formula  space group  method  formation energy from the elements [eV/atom]
InGa3As4  P3m1  r²SCAN  -0.4